First-principles data

r2SCAN run on intermetallic LaYCu2Ga2 [P-3m1, trigonal] finished: second-order elastic constant C11 = 153 GPa, second-order elastic constant C12 = 54.3 GPa, second-order elastic constant C13 = 55.3 GPa, second-order elastic constant C33 = 99.4 GPa, second-order elastic constant C44 = 33.5 GPa, second-order elastic constant C14 = 5.3 GPa
r2SCAN run on intermetallic MgZrIrPt [F-43m, cubic] finished: minimum Mg–Ir interatomic distance = 2.80 Å, minimum Mg–Pt interatomic distance = 2.80 Å, minimum Zr–Ir interatomic distance = 2.80 Å
r2SCAN run on YPd3Ag2 [Cmmm] finished: reflectance trough wavelength = 510 nm, reflectivity at the bottom of the spectral dip = 45 %
r2SCAN run on La3Ge4Si2 [C2/m] finished: lightness (L*) = 83, CIELAB a* (+ red, − green) = -2, CIE b* = 10, CIE 1976 a,b chroma = 10
HSE06 run on Cu2InAlSe2S2 [C2, monoclinic] finished: calculated smallest valence-to-conduction band separation at the same k-point = 1.74 eV, calculated band gap in the presence of spin-orbit coupling = 1.73 eV
r2SCAN run on intermetallic Y3Ni4In2 [C2/m, monoclinic] finished: second-order elastic constant C46 = 2.4 GPa
r2SCAN+rVV10 run on sodium strontium zirconium chloride Na2SrZrCl8 [P2/m, monoclinic] finished: E_above_hull = 62 meV/atom, cohesive energy Ec = 4.03 eV atom⁻¹, D_calc = 2.57 g/cm3
r2SCAN run on intermetallic BaMgRhIn3 [Pmma, orthorhombic] finished: ε″ (interband, 0.5 eV) = 38, ε″ (interband, 0.75 eV) = 34, ε″ (interband, 1 eV) = 32, ε″ (interband, 1.25 eV) = 29, ε″ (interband, 1.5 eV) = 21, ε″ (interband, 2 eV) = 18